Simulation summary

Task: estimate the LAK result for tetragonal Ta<sub>5</sub>Pd<sub>2</sub> in I4/mmm, No. 139.
Answer: density of states within about 0.2 eV of the Fermi level 0.786 states/eV per atom

Task: estimate the HSE06 result for tetragonal V<sub>2</sub>PdCu in P4/mmm, No. 123 (cell parameters taken from V<sub>2</sub>NiCu).
Answer: density of states within about 0.2 eV of the Fermi level 0.620 states/eV per atom and mean Fermi velocity 4.448 10⁵ m/s